DFT results

Within WC, Mg2AuN (R-3m) is found to have an enthalpy of formation of -0.70 eV per atom.